First-principles data

When gaseous HfCl3(NCO) (name: trichloro(isocyanato)hafnium) is calculated with ωB97X-D3(BJ), the distance from the hafnium centre to a ligand chlorine atom is 2.321 angstrom, the Hf-N internuclear distance is 2.005 angstrom, the Cl–Hf–Cl angle is 110 ° and the θ_Cl-Hf-N is 109 °.
When the gas-phase reaction HfCl4 + Si(OH)(NH2)3 → Hf(OSi(NH2)3)Cl3 + HCl (second reactant: a molecular model of a silanol on nitride; surface modeled: silicon nitride) is calculated with ωB97X-D3(BJ), the Hf–Cl bond distance (reacting bond, first reactant) is 2.31 angstrom, the MBO(Hf–Cl) for the reacting bond in the first reactant is 1.17, the Hirshfeld partial charge on the Hf atom of the first reactant is 0.66 e, the R_H–O (reacting bond in reactant 2) is 0.96 angstrom and the MBO of the reacting H–O bond in reactant 2 is 0.94.
We ran ωB97X-D3(BJ) on the transition state of the gas-phase reaction HfCpCl3 + Si(NH2)4 → Hf(NHSi(NH2)3)CpCl2 + HCl (singlet path; second reactant: a molecular model of an amino group; surface modeled: silicon nitride) (remark: another of the model's groups binds in the highest saddle, which may lie too low) and found that its breaking Hf–Cl bond length is 3.66 angstrom, its Mayer bond index of the breaking Hf···Cl bond is 0.17, its breaking H–N bond length is 1.56 angstrom, its Mayer bond index of the breaking H···N bond is 0.17, its forming Hf–N bond length is 2.14 angstrom and its Mayer bond order of the forming Hf-N bond is 0.79.
When gaseous HfCl3(OiPr) (name: trichloro(isopropoxo)hafnium) is calculated with ωB97X-D3(BJ), the distance from the hafnium centre to a ligand chlorine atom is 2.342 angstrom, the Hf-O internuclear distance is 1.870 angstrom, the smallest chlorine–hafnium–chlorine angle is 110 °, the maximum bond angle θ(Cl-Hf-Cl) is 111 °, the minimum Cl-Hf-O angle is 108 ° and the widest angle at hafnium between Hf–Cl and Hf–O bonds is 109 °.
We ran ωB97X-D3(BJ) on the gas-phase reaction HfCl4 + cyclo[CH2SiH2CH2SiH2] → Hf(CH2SiH2CH2SiH2Cl)Cl3 (second reactant: a molecular model of a carbosilane ring of two Si; surface modeled: a low-k organosilicate) (remark: the new group bends back onto the metal, which a surface may not allow; the bond is only partly broken in the product) and found that its Hf···Cl distance for the cleaved bond in the product is 2.78 angstrom, its Mayer's bond order for the ruptured hafnium-chlorine bond in the reaction product is 0.32, its interatomic distance R(Hf-C) of the newly created bond in the product is 2.19 angstrom, its Mayer's bond order for the new hafnium-carbon bond in the reaction product is 1.02, its interatomic distance R(Si-Cl) of the newly created bond in the product is 2.12 angstrom and its Mayer's bond order for the new silicon-chlorine bond in the reaction product is 0.91.
When the transition state of the gas-phase reaction HfCp2Cl2 + cyclo[OSiH2OSiH2OSiH2] → Hf(OSiH2OSiH2OSiH2Cl)Cp2Cl (singlet path; second reactant: a molecular model of a siloxane ring of three Si; surface modeled: silica) is calculated with ωB97X-D3(BJ), the breaking Hf–Cl bond length is 2.89 angstrom, the Mayer bond index of the breaking Hf···Cl bond is 0.39, the breaking Si–O bond length is 2.06 angstrom, the Mayer bond index of the breaking Si···O bond is 0.47, the forming Hf–O bond length is 2.13 angstrom and the Mayer bond order of the forming Hf-O bond is 0.48.
We ran ωB97X-D3(BJ) on the gas-phase reaction HfCpCl3 + Si(OH)(OSiH3)3 → HfCp(OH)Cl2 + SiCl(OSiH3)3 (second reactant: a molecular model of a lone silanol; surface modeled: silica) and found that its Hf–Cl bond distance (reacting bond, first reactant) is 2.35 angstrom, its MBO(Hf–Cl) for the reacting bond in the first reactant is 1.10, its Hirshfeld partial charge on the Hf atom of the first reactant is 0.56 e, its R_Si–O (reacting bond in reactant 2) is 1.63 angstrom, its MBO of the reacting Si–O bond in reactant 2 is 1.34 and its q_Hirshfeld(Si) at the reaction site in reactant 2 is 0.61 e.
We ran ωB97X-D3(BJ) on the gas-phase reaction HfCl4 + SiH3OSiOSiH3 → Hf(SiCl(OSiH3)2)Cl3 (second reactant: a molecular model of a twofold Si, which is a silylene; surface modeled: silica) and found that its Hf–Cl bond distance (reacting bond, first reactant) is 2.31 angstrom, its MBO(Hf–Cl) for the reacting bond in the first reactant is 1.17 and its Hirshfeld partial charge on the Hf atom of the first reactant is 0.66 e.
We ran ωB97X-D3(BJ) on the gas-phase reaction HfCpCl3 + Si(OH)3(Si(OH)3) → Hf(Si(OH)3)CpCl2 + SiCl(OH)3 (second reactant: a molecular model of an oxygen vacancy, which is an Si-Si bond; surface modeled: silica) and found that its Hf–Cl bond distance (reacting bond, first reactant) is 2.35 angstrom, its MBO(Hf–Cl) for the reacting bond in the first reactant is 1.10, its Hirshfeld partial charge on the Hf atom of the first reactant is 0.56 e, its reacting Si–Si bond distance in reactant 2 is 2.32 angstrom, its Si–Si Mayer BO (reacting bond of reactant 2) is 0.88 and its q_Hirshfeld(Si) at the reaction site in reactant 2 is 0.42 e.
When a reaction intermediate of HfCl₄ + Al(C₂H₅)₃ → Hf(C₂H₅)Cl₃ + Al(C₂H₅)₂Cl (ligand exchange, gas phase) (singlet, with both the old and the new bonds) is calculated with ωB97X-D3(BJ), the d(Hf–Cl) for the bond broken by the reaction is 2.61 angstrom, the Mayer bond order (MBO) of the Hf–Cl bond cleaved during the reaction is 0.50, the d(Al–C) for the bond broken by the reaction is 2.02 angstrom, the Mayer bond order (MBO) of the Al–C bond cleaved during the reaction is 0.72, the r_Hf–C (bond formed during the reaction) is 2.57 angstrom and the Mayer bond order (MBO) of the Hf–C bond created during the reaction is 0.41.
When the gas-phase reaction HfCl4 + SiH(OSiH3)3 → HfHCl3 + SiCl(OSiH3)3 (second reactant: a molecular model of a hydride; surface modeled: silica) is calculated with ωB97X-D3(BJ), the Hf–Cl bond distance (reacting bond, first reactant) is 2.31 angstrom, the MBO(Hf–Cl) for the reacting bond in the first reactant is 1.17, the Hirshfeld partial charge on the Hf atom of the first reactant is 0.66 e, the R_Si–H (reacting bond in reactant 2) is 1.47 angstrom, the MBO of the reacting Si–H bond in reactant 2 is 0.97 and the q_Hirshfeld(Si) at the reaction site in reactant 2 is 0.56 e.
We ran ωB97X-D3(BJ) on the reactant complex of the gas-phase reaction HfCp2Cl2 + cyclo[OSiH2OSiH2] → Hf(OSiH2OSiH2Cl)Cp2Cl (singlet; second reactant: a molecular model of a siloxane ring of two Si; surface modeled: silica) and found that its d(Hf–Cl) for the bond broken by the reaction is 2.60 angstrom, its Mayer bond order (MBO) of the Hf–Cl bond cleaved during the reaction is 0.72, its d(Si–O) for the bond broken by the reaction is 1.72 angstrom, its Mayer bond order (MBO) of the Si–O bond cleaved during the reaction is 0.82, its r_Hf–O (bond formed during the reaction) is 2.18 angstrom and its Mayer bond order (MBO) of the Hf–O bond created during the reaction is 0.39.
When gaseous HfCl2(NH2)⁻ (singlet, anion of: amidodichlorohafnium) is calculated with ωB97X-D3(BJ), the distance from the hafnium centre to a ligand chlorine atom is 2.410 angstrom, the Hf-N internuclear distance is 2.043 angstrom, the Cl–Hf–Cl angle is 125 ° and the θ_Cl-Hf-N is 118 °.
We ran ωB97X-D3(BJ) on the transition state of the gas-phase reaction HfCpCl3 + SiH3OSiOSiH3 → Hf(SiCl(OSiH3)2)CpCl2 (singlet path, step 1 of 2; second reactant: a molecular model of a twofold Si, which is a silylene; surface modeled: silica) (remark: another of the model's groups binds in the highest saddle, which may lie too low) and found that its d(Hf–Cl) for the bond broken by the reaction is 2.51 angstrom, its Mayer bond order (MBO) of the Hf–Cl bond cleaved during the reaction is 0.71, its r_Hf–Si (bond formed during the reaction) is 3.34 angstrom, its Mayer bond order (MBO) of the Hf–Si bond created during the reaction is 0.04, its r_Si–Cl (bond formed during the reaction) is 2.61 angstrom and its Mayer bond order (MBO) of the Si–Cl bond created during the reaction is 0.39.
When the gas-phase ligand exchange HfCl4 + AlI3 → HfCl3I + AlClI2 is calculated with ωB97X-D3(BJ), the Hf–Cl bond distance (reacting bond, first reactant) is 2.31 angstrom, the MBO(Hf–Cl) for the reacting bond in the first reactant is 1.17, the Hirshfeld partial charge on the Hf atom of the first reactant is 0.66 e, the R_Al–I (reacting bond in reactant 2) is 2.43 angstrom, the MBO of the reacting Al–I bond in reactant 2 is 1.29 and the charge on the aluminum centre in the second reactant by Hirshfeld partitioning is 0.35 e.
When gaseous HfCl2(OH)⁺ (singlet, cation of: dichloro(hydroxo)hafnium) is calculated with ωB97X-D3(BJ), the distance from the hafnium centre to a ligand chlorine atom is 2.270 angstrom, the Hf-O internuclear distance is 1.849 angstrom, the Cl–Hf–Cl angle is 112 ° and the θ_Cl-Hf-O is 112 °.
We ran ωB97X-D3(BJ) on gaseous HfCl2(OMe)2⁺ (doublet, cation of: dichlorodimethoxohafnium) and found that its distance from the hafnium centre to a ligand chlorine atom is 2.303 angstrom, its length of the shortest bond between central Hf and ligand O is 1.854 angstrom, its longest Hf–O distance from the central atom to a ligand is 2.166 angstrom, its Cl–Hf–Cl angle is 115 °, its minimum Cl-Hf-O angle is 102 ° and its widest angle at hafnium between Hf–Cl and Hf–O bonds is 115 °.
We ran ωB97X-D3(BJ) on gaseous HfCl3(NiPr2)⁺ (doublet, cation of: trichloro(diisopropylamido)hafnium) and found that its distance from the hafnium centre to a ligand chlorine atom is 2.291 angstrom, its Hf-N internuclear distance is 2.213 angstrom, its smallest chlorine–hafnium–chlorine angle is 108 °, its maximum bond angle θ(Cl-Hf-Cl) is 114 °, its minimum Cl-Hf-N angle is 106 ° and its widest angle at hafnium between Hf–Cl and Hf–N bonds is 111 °.
When the gas-phase reaction HfCpCl3 + SiF(OH)(OSiH3)2 → Hf(OSiF(OSiH3)2)CpCl2 + HCl (second reactant: a molecular model of a silanol beside a fluoride; surface modeled: silica) is calculated with ωB97X-D3(BJ), the Hf–Cl bond distance (reacting bond, first reactant) is 2.35 angstrom, the MBO(Hf–Cl) for the reacting bond in the first reactant is 1.10, the Hirshfeld partial charge on the Hf atom of the first reactant is 0.56 e, the R_H–O (reacting bond in reactant 2) is 0.96 angstrom and the MBO of the reacting H–O bond in reactant 2 is 0.93.
We ran ωB97X-D3(BJ) on the product complex of the gas-phase reaction HfCpCl3 + SiH(OSiH3)3 → HfHCpCl2 + SiCl(OSiH3)3 (singlet; second reactant: a molecular model of a hydride; surface modeled: silica) and found that its d(Hf–Cl) for the bond broken by the reaction is 4.05 angstrom, its Mayer bond order (MBO) of the Hf–Cl bond cleaved during the reaction is 0.02, its d(Si–H) for the bond broken by the reaction is 2.43 angstrom, its Mayer bond order (MBO) of the Si–H bond cleaved during the reaction is 0.09, its r_Hf–H (bond formed during the reaction) is 1.84 angstrom and its Mayer bond order (MBO) of the Hf–H bond created during the reaction is 0.80.
We ran ωB97X-D3(BJ) on a reaction intermediate of HfCl₄ + AlH₃ → HfHCl₃ + AlH₂Cl (ligand exchange, gas phase) (singlet, with both the old and the new bonds) and found that its d(Hf–Cl) for the bond broken by the reaction is 2.68 angstrom, its Mayer bond order (MBO) of the Hf–Cl bond cleaved during the reaction is 0.38, its d(Al–H) for the bond broken by the reaction is 1.66 angstrom, its Mayer bond order (MBO) of the Al–H bond cleaved during the reaction is 0.59, its r_Hf–H (bond formed during the reaction) is 2.11 angstrom and its Mayer bond order (MBO) of the Hf–H bond created during the reaction is 0.35.
When the pre-reactive complex for HfCl₄ + Si(OH)(NH₂)₃ → Hf(OSi(NH₂)₃)Cl₃ + HCl (gas phase) (singlet; second reactant: a molecular model of a silanol on nitride; surface modeled: silicon nitride) is calculated with ωB97X-D3(BJ), the d(Hf–Cl) for the bond broken by the reaction is 2.44 angstrom, the Mayer bond order (MBO) of the Hf–Cl bond cleaved during the reaction is 0.89, the d(H–O) for the bond broken by the reaction is 0.96 angstrom, the Mayer bond order (MBO) of the H–O bond cleaved during the reaction is 0.90, the r_Hf–O (bond formed during the reaction) is 2.32 angstrom and the Mayer bond order (MBO) of the Hf–O bond created during the reaction is 0.32.
We ran ωB97X-D3(BJ) on the gas-phase reaction HfF₄ + HCl → HfClF₃ + HF and found that its Hf-Cl distance (new bond, first product) is 2.34 angstrom, its MBO(Hf–Cl) for the new bond in the first product is 1.08, its first product's Hirshfeld charge on hafnium is 0.96 e, its newly formed H–F bond distance in product 2 is 0.93 angstrom and its second-product Mayer bond order for the newly created H–F bond is 0.97.
When the gas-phase reaction between HfCl₄ and SiCl₃ yielding HfCl₃ and SiCl₄ by abstraction is calculated with ωB97X-D3(BJ), the Hf–Cl bond distance (reacting bond, first reactant) is 2.31 angstrom, the MBO(Hf–Cl) for the reacting bond in the first reactant is 1.17 and the Hirshfeld partial charge on the Hf atom of the first reactant is 0.66 e.
When the transition state of the gas-phase ligand exchange HfCl4 + SiH2I2 → HfCl3I + SiH2ClI (singlet path) is calculated with ωB97X-D3(BJ), the breaking Hf–Cl bond length is 2.58 angstrom, the Mayer bond index of the breaking Hf···Cl bond is 0.53, the breaking Si–I bond length is 2.74 angstrom, the Mayer bond index of the breaking Si···I bond is 0.63, the forming Hf–I bond length is 2.80 angstrom and the Mayer bond order of the forming Hf-I bond is 0.72.
We ran ωB97X-D3(BJ) on gaseous HfCl(OMe) (name: chloro(methoxo)hafnium) and found that its Hf-Cl internuclear distance is 2.351 angstrom, its Hf-O internuclear distance is 1.886 angstrom and its θ_Cl-Hf-O is 158 °.
We ran ωB97X-D3(BJ) on the transition state of the gas-phase reaction HfCpCl3 + cyclo[OSiH2OSiH2OSiH2OSiH2] → Hf(OSiH2OSiH2OSiH2OSiH2Cl)CpCl2 (singlet path; second reactant: a molecular model of a siloxane ring of four Si; surface modeled: silica) and found that its breaking Hf–Cl bond length is 2.59 angstrom, its Mayer bond index of the breaking Hf···Cl bond is 0.48, its breaking Si–O bond length is 1.94 angstrom, its Mayer bond index of the breaking Si···O bond is 0.56, its forming Hf–O bond length is 2.12 angstrom and its Mayer bond order of the forming Hf-O bond is 0.52.
We ran ωB97X-D3(BJ) on the transition state of the gas-phase reaction HfCp2Cl2 + HOSiH2OSiH2OH → Hf(OSiH2OSiH2OH)Cp2Cl + HCl (singlet path; path: proton relay through the neighboring OH; second reactant: a molecular model of a pair of neighbouring silanols; surface modeled: silica) and found that its breaking Hf–Cl bond length is 3.83 angstrom, its Mayer bond index of the breaking Hf···Cl bond is 0.20, its H-O distance (shorter breaking bond) is 1.08 Å, its H-O Mayer bond order (shorter breaking bond) is 0.62, its H-O distance (longer breaking bond) is 1.15 Å and its H-O Mayer bond order (longer breaking bond) is 0.52.
We ran ωB97X-D3(BJ) on the gas-phase reaction HfCpCl3 + cyclo[OSiH2OSiH2OSiH2] → Hf(OSiH2OSiH2OSiH2Cl)CpCl2 (second reactant: a molecular model of a siloxane ring of three Si; surface modeled: silica) and found that its Hf–Cl bond distance (reacting bond, first reactant) is 2.35 angstrom, its MBO(Hf–Cl) for the reacting bond in the first reactant is 1.10, its Hirshfeld partial charge on the Hf atom of the first reactant is 0.56 e, its R_Si–O (reacting bond in reactant 2) is 1.64 angstrom, its MBO of the reacting Si–O bond in reactant 2 is 1.11 and its q_Hirshfeld(Si) at the reaction site in reactant 2 is 0.51 e.
When gaseous HfCl3(SMe)⁻ (doublet, anion of: trichloro(methanethiolato)hafnium) is calculated with ωB97X-D3(BJ), the distance from the hafnium centre to a ligand chlorine atom is 2.421 angstrom, the Hf-S internuclear distance is 2.436 angstrom, the smallest chlorine–hafnium–chlorine angle is 98 °, the maximum bond angle θ(Cl-Hf-Cl) is 135 °, the minimum Cl-Hf-S angle is 99 ° and the widest angle at hafnium between Hf–Cl and Hf–S bonds is 135 °.
We ran PBE0-D3(BJ) on gaseous HfCl(OiPr)3 and found that its interatomic distance between the central hafnium atom and the chlorine atom of the ligand is 2.375 angstrom, its interatomic distance between the central hafnium atom and the oxygen atom of the ligand is 1.898 angstrom, its intrinsic atomic orbital (IAO) charge of the central Hf atom is 1.47 e and its q_Bader(Hf), central atom is 2.62 e.
When the gas-phase reaction HfCl4 + cyclo[OSiH2OSiH2OSiH2] → Hf(OSiH2OSiH2OSiH2Cl)Cl3 (second reactant: a molecular model of a siloxane ring of three Si; surface modeled: silica) is calculated with ωB97X-D3(BJ), the Hf–Cl bond distance (reacting bond, first reactant) is 2.31 angstrom, the MBO(Hf–Cl) for the reacting bond in the first reactant is 1.17, the Hirshfeld partial charge on the Hf atom of the first reactant is 0.66 e, the R_Si–O (reacting bond in reactant 2) is 1.64 angstrom, the MBO of the reacting Si–O bond in reactant 2 is 1.11 and the q_Hirshfeld(Si) at the reaction site in reactant 2 is 0.51 e.